{"formula": "alpha-SnO", "sg": "P4/nmm", "case": "K on Sn's site next to Y on Sn's site, charge 0, atom: O with 2 Sn at 2.14 to 2.15 Å, 1 Y at 2.15 Å and 1 K at 2.65 Å, 2.1 Å from the defect", "xc": "HSE06 ΔSCF on r2SCAN geometries", "remark": "such values missed their lab check", "ΔEB(O 1s) relative to the perfect crystal [eV]": -0.37}
{"formula": "elementary step SiCl₂I* → SiClI* + Cl* at the Si/Ti-terminated (0001) surface of Ti₅Si₃", "xc": "rev-vdW-DF2", "remark": "this method missed its lab check; the program warned about an electronic state; the barrier may be too low, as DFT didn't follow the whole path", "transition-state energy relative to the adsorbed reactant [eV]": 0.58}
{"formula": "cuprite cuprous oxide", "case": "N-on-O substitution next to a N-on-O substitution, in its lowest form at each charge", "xc": "r2SCAN meta-GGA", "remark": "the spin is unsure; the supercell may bias an open shell's anisotropy; not checked against measurements", "lowest eigenvalue of the elastic dipole tensor in charge state +1, with the Fermi level at the VBM (positive for lattice expansion) [eV]": -3.7, "middle of the three eigenvalues of the elastic dipole P, charge state q = +1, Fermi level pinned at the VBM, P > 0 for expansion [eV]": -2.4, "maximum principal elastic dipole, charge +1, EF − E_VBM = 0 (positive for expansion) [eV]": -0.1}
{"formula": "BAs (boron arsenide)", "sg": "F-43m", "case": "substitutional C on the As site at the As-core 30° Shockley partial, Burgers vector 1/6⟨112⟩, line along ⟨110⟩, glide plane (111), core structure: glide set, with its core atoms paired along the line, one defect per 13.5 Å of line", "xc": "r2SCAN meta-GGA", "shortest bond length of C at the dislocation core in the -1 charge state [Å]": 1.68, "Loewdin partial charge of the carbon atom at the dislocation core, for overall defect charge -1 [e]": -0.32, "distance of the lowest-energy site from the dislocation core centre, charge state -1 [Å]": 3.7, "excess Voronoi volume, in the undecorated dislocation core, of the lowest-energy site for defect charge -1 [%]": -4.6}
{"formula": "zircon-type ZrSiO₄", "case": "P-on-Si substitution next to a N-on-O substitution, charge -2, atom: N with 1 P at 1.57 Å and 2 Zr at 2.12 to 2.16 Å, part of the defect", "xc": "r2SCAN ΔSCF", "remark": "such values missed their lab check", "N 1s binding energy minus that of nitrogen substituting for oxygen in charge state -1 [eV]": 0.23, "initial-state N 1s binding-energy shift with respect to the N_O defect with charge -1 [eV]": 0.19, "final-state component of the N 1s CLS (vs. N_O with q = -1) [eV]": 0.04}
{"formula": "m-hafnium oxide", "case": "Sn-on-Hf substitution next to a Nb-on-Hf substitution, charge +1, atom: O with 1 Sn at 2.07 Å, 1 Nb at 2.08 Å and 1 Hf at 2.10 Å, 2.1 Å from the defect", "xc": "r2SCAN ΔSCF", "remark": "such values missed their lab check", "O 1s binding energy shift with respect to the corresponding site in the pristine bulk [eV]": 0.44, "ΔEB(O 1s) relative to the perfect-crystal O site average [eV]": 0.20, "initial-state O 1s binding-energy shift with respect to the corresponding site in the pristine crystal [eV]": 0.69, "screening contribution to the O 1s binding-energy shift with respect to the corresponding site in the pristine crystal [eV]": -0.25}
{"formula": "the gas-phase oxidative addition Ir(CH2CHCH2)(CO)3 + CH3OH → IrH(CH2CHCH2)(CH3O)(CO)3", "xc": "ωB97X-D3(BJ)", "reaction entropy change ΔS at 298 K and a pressure of 1 bar [J/(mol K)]": -156.4, "reaction zero-point energy change ΔE_ZPE [kJ/mol]": -1.3}
{"formula": "wurtzite aluminum nitride", "case": "Zr-on-Al substitution next to a Ti-on-Al substitution, charge 0, spin 1, about Cs symmetry, nucleus: Zr with 5 N at 2.03 to 2.70 Å, part of the defect, 2.81 Å from the atom with the most spin", "xc": "PBEsol on HSE06 geometries", "remark": "hardly checked against measurements for such a metal; the ground state is unsure; the orbital term is left out, and may be large; the isotropic part lacks core polarization", "⁹¹Zr dipolar hyperfine term T (A∥ = a_iso + 2T) [MHz]": -5.20}
{"formula": "cyclo[CH(Si)CHCHCHCH] adsorbed on Si-terminated Mo5Si3(110)", "xc": "optB88-vdW//rev-vdW-DF2", "remark": "the same calculation in rev-vdW-DF2 missed its lab check; some starts fell apart, so it may be short-lived", "formation energy taking SiH₄(g), CH₄(g) and H₂(g) as reference states [eV]": 4.79}
{"formula": "fluorinated (010)-oriented beta-phase Ga₂O₃, fluorine areal density 11.6×10¹⁴ cm⁻²", "case": "ligand transfer F* + SiCl2(CH3)2 → Cl* + SiFCl(CH3)2, which hands Cl to a top Ga atom (originally bonded to 3 F and 2 O), 1.37 nm² cell", "xc": "HSE06-D3(BJ)//r2SCAN+rVV10", "remark": "not checked against measurements; the surface is metastable, as it has a lower form", "relative energy of the most stable bound configuration found, referenced to the separated reactants [eV]": -1.91}
{"formula": "oxygen vacancy near the interface between amorphous Al₂O₃ and ZnO(11-20)", "case": "5.3 Å into the amorphous Al2O3 from interface 2, at a site bonded to 3 Al", "xc": "HISS", "remark": "one site in one model; a metastable level in HSE06; the same calculation in HSE06 missed its lab check", "(+1/0) charge transition level above the VBM of ZnO [eV]": 3.10}
{"formula": "InP (110) surface, no adsorbates", "case": "etch step SF4(g) → 2 F (each on 1 In) + SF2 (on 1 P) (SF4 breaking its S-F bond), 1.47 nm² cell", "xc": "ωB97M-V//r2SCAN+rVV10", "remark": "not checked against measurements", "product energy with respect to the separated reactants [eV]": -1.45}